Within HISS, V_Si near the SiO2/Si0.75Ge0.25(110) interface (Si0.75Ge0.25 pseudomorphic to Si) (4.5 Å into the Si0.75Ge0.25 from interface 2, at a site bonded to 1 Ge + 3 Si) (remark: one site in one model; one charge is only metastable; a broken-symmetry spin state; the same calculation in HSE06 missed its lab check) is found to have a defect transition level (+1/0) above EV of Si0.75Ge0.25 of -0.09 eV.